{"compound": "fcc Cu", "system": "boron interstitial migration", "method": "r2SCAN", "3D migration barrier [eV]": 0.93}
{"compound": "InGa2Te3", "space_group": "C2/m, monoclinic", "system": "iodine substituting for tellurium (ITe), lattice site 4i, frac. coords [0.47, 0, 0.68]", "method": "HSE06", "(+/-) CTL above the VBM [eV]": 1.20, "(+/-) CTL below the CBM [eV]": 0.42}
{"compound": "YCuOSe", "space_group": "P4/nmm, tetragonal", "system": "oxygen-on-selenium antisite defect (OSe)", "method": "r2SCAN with HSE06 band edges", "remark": "further charges may be stable", "(0/2-) CTL above the VBM [eV]": 1.50, "(0/2-) CTL below the CBM [eV]": 0.93}
{"compound": "ZrCuGe2", "space_group": "P4/nmm, tetragonal", "system": "single arsenic impurity atom", "method": "r2SCAN", "remark": "it replaces Ge; with a chemical potential of -0.12 eV for the replaced atom", "enthalpy of solution from the pure element [eV]": -0.83}